Au4AgIn (C2/m), +1.6% uniaxial strain along [001], other dimensions held by optB86b-vdW => density of states within about 0.2 eV of the Fermi level 0.324 states/eV per atom
HfTaAg (P4/nmm, #129) by PET-OMAD-S (machine-learned potential) (remark: without LO-TO splitting) => highest zone-center phonon frequency 164 cm-1
Hf4NiZn (Cmmm, #65), in the Hf4PdZn lattice by r²SCAN => density of states within about 0.2 eV of the Fermi level 0.541 states/eV per atom
MnGa (Pm-3m, #221) by HSE06 (remark: without LO-TO splitting) => highest zone-center phonon frequency 176 cm-1